First-principles data

Ru3NiAl4 (space group Pmmm) was studied in PBEsol+DMFT, where its largest long-lived d-shell local moment in the paramagnetic state equals 0.100 μB and its maximum instantaneous local moment of a d shell equals 1.366 μB.
Neutral interstitial B in FeAl$_2$B$_2$ (space group P4/mbm, no. 127) (40-atom cell) was studied in PBEsol+DMFT, where its largest long-lived d-shell local moment in the paramagnetic state equals 0.334 μB and its maximum instantaneous local moment of a d shell equals 1.656 μB.
Within PBEsol+DMFT, a (0 1 0)-oriented surface of ZrCoSi (space group Pnma, no. 62) (5.7 Å film) is found to have a largest long-lived d-shell local moment in the paramagnetic state of 0.160 μB, a maximum instantaneous local moment of a d shell of 1.436 μB and a quasiparticle mass enhancement of 1.190.
Within PBEsol+DMFT, a (1 0 0)-oriented surface of SrFe$_2$NAs (space group Cmcm, no. 63) (3.9 Å film) is found to have a largest long-lived d-shell local moment in the paramagnetic state of 1.048 μB, a maximum instantaneous local moment of a d shell of 2.039 μB and a quasiparticle mass enhancement of 2.374.
magnesium orthovanadate (space group R-3m, no. 166) was studied in PBEsol+DMFT, where its largest long-lived d-shell local moment in the paramagnetic state equals 0.049 μB and its maximum instantaneous local moment of a d shell equals 1.470 μB.
Within PBEsol+DMFT, Ir substituting for Pt in FePtSb$_6$ (space group C2/m, no. 12) (1 in 4) is found to have a largest long-lived d-shell local moment in the paramagnetic state of 1.043 μB and a maximum instantaneous local moment of a d shell of 1.916 μB.
A two-dimensional (2D) nanosheet of nickel selenide (space group R-3m, no. 166) (3 layers) was studied in PBEsol+DMFT, where its largest long-lived d-shell local moment in the paramagnetic state equals 0.107 μB, its maximum instantaneous local moment of a d shell equals 1.073 μB and its quasiparticle mass enhancement equals 1.339.
Within PBEsol+DMFT, the (001) surface of Rh2Ni3 (space group Immm) (12.8 Å film) is found to have a largest long-lived d-shell local moment in the paramagnetic state of 0.582 μB, a maximum instantaneous local moment of a d shell of 1.264 μB and a quasiparticle mass enhancement of 1.889.